Crystal	Symmetry	Functional	Remark	Total magnetic moment per atom [μB/atom]
Th3GeC	Cmcm	r2SCAN	-	0.00
CeCl2F6	C2/m	r2SCAN+rVV10	-	0.00
Lu2Ir2Ga	Immm	r2SCAN+rVV10	-	0.00
AuSb3	Im-3m	r2SCAN+rVV10	-	0.00
Li2Zr5S8	C2/m	r2SCAN	-	0.00
Zn2GaO2(BO3)	Pbam	r2SCAN	-	0.00
Y3SnB	Pm-3m	r2SCAN+rVV10	-	0.00
manganese diphosphide	Pnnm	r2SCAN	-	0.00
NaCaCu2N2	P-4m2	r2SCAN	the magnetic order is undecided	0.17
InSnBr3	Cmcm	r2SCAN+rVV10	-	0.00
Ag4CoSc3O8	R-3m	r2SCAN+rVV10	-	0.00
LuAlTeO6	P312	r2SCAN	-	0.00